Simulation summary

## BaAg2TiSe4 [I222]
PET-MAD-S 1.6 (machine-learned potential) results
bulk modulus: 36 GPa

## Sn2AsPCl2 [Pm], sheet, layer count 2
r²SCAN+D3(BJ) results
mean distance to the nearest neighbour: 2.403 Å
height between the outermost atoms: 10.07 Å
mean spacing of the layers: 6.538 Å

## alpha-FeF3, substitutional O on the F site, site fraction 1/24
LDA results
remark: not the ground state
substitution energy: 2.02 eV

## Nb3Te4 [P63/m]
SevenNet-l3i5 (machine-learned potential) results
formation energy: -0.47 eV/atom

## (100)-oriented NbAs2 surface [C2/m], 4.1 Å thick
AM05 results
remark: doubtful: it includes the strain energy of another functional's geometry
surface energy: 1.20 J/m2

## (010)-oriented MgLa6In surface [Cm], 7.5 Å thick
GGA-PBE results
work function: 2.78 eV

## CuSnO2 [P4mm], sheet, 1 monolayer
PBE+D3(BJ) results
remark: doubtful
cleavage energy: 0.38 J/m2

## (010)-oriented pyrite PdSe2 surface, 6.3 Å thick
PET-OMat-S (machine-learned potential) results
surface energy: 0.19 J/m2

## (10-10)-oriented cinnabar-type HgSe surface [P3121], 9.8 Å thick
GGA-PBEsol results
ionization potential: 5.62 eV
observed: HgSe (F-43m): ionisation energy 5.8 eV (photoelectric threshold)

## Hf3ZrO8 [P-42m], neutral vacant Hf site (site 1 of 2), 24-atom simulation cell
r²SCAN results
net spin moment of the cell: 4 μB
largest spin moment on one atom: 0.676 μB

## (101)-oriented RhPb2 surface [I4/mcm], 6.7 Å thick
GGA-PBE results
surface energy: 0.55 J/m2

## LiAsSe2 [C2/m], substitutional Si on the As site, site fraction 1/8
r²SCAN results
lattice constant a: 7.873 Å
lattice constant b: 7.808 Å
lattice constant c: 5.774 Å
mean distance from the doped site to its 3 nearest neighbours: 2.357 Å
change in volume per atom: -1.599 %